crystal	theory	result
MgAu(110) [Pm-3m] deposited on ZnTe(110) [F-43m]	r2SCAN+rVV10	shortest nearest-neighbor distance across the interface 2.53 Å; interface dipole Δ -0.267 eV
Al(100) [Fm-3m] deposited on Si2N2O(110) [Cmc2_1], coincidence cell 4	r2SCAN+rVV10	shortest nearest-neighbor distance across the interface 1.86 Å; interface dipole Δ -0.613 eV
NiSi2(111) [Fm-3m] deposited on Er2O2Se(0001) [P-3m1], coincidence cell 2	r2SCAN+rVV10	shortest nearest-neighbor distance across the interface 1.75 Å; interface dipole Δ 1.16 eV
TaNi2(112) [I4/mmm] deposited on KZnF3(100) [Pm-3m]	r2SCAN+rVV10	shortest nearest-neighbor distance across the interface 1.93 Å; interface dipole Δ -1.40 eV
Al(100) [Fm-3m] deposited on SrCaSn(101) [Pnma], coincidence cell 3	r2SCAN+rVV10	shortest nearest-neighbor distance across the interface 2.78 Å; interface dipole Δ 1.73 eV
Au(100) [Fm-3m] deposited on Sr2In2O5(100) [Ima2]	r2SCAN+rVV10	shortest nearest-neighbor distance across the interface 2.19 Å
TiSe2(0001) [P-3m1] deposited on NaO(0001) [P-62m]	r2SCAN+rVV10	shortest nearest-neighbor distance across the interface 2.90 Å; interface dipole Δ 1.89 eV
Ag(110) [Fm-3m] deposited on Li2CeP2(0001) [P-3m1]	r2SCAN+rVV10	shortest nearest-neighbor distance across the interface 2.44 Å; interface dipole Δ 1.24 eV
Fm-3m ThP(100) on P-43n Ag3PO4(100)	r2SCAN+rVV10	shortest nearest-neighbor distance across the interface 2.23 Å; interface dipole Δ -2.27 eV
Fm-3m Cu(111) on Fm-3m Rb2O(111)	r2SCAN+rVV10	shortest nearest-neighbor distance across the interface 3.24 Å; interface dipole Δ 3.09 eV
Ta2C(0001) [P-3m1] deposited on BaO2(001) [I4/mmm], coincidence cell 2	r2SCAN+rVV10	shortest nearest-neighbor distance across the interface 2.08 Å; interface dipole Δ 0.242 eV
TiIr3(110) [Pm-3m] deposited on CuGaSe2(110) [I-42d]	r2SCAN+rVV10	shortest nearest-neighbor distance across the interface 2.37 Å; interface dipole Δ 0.0316 eV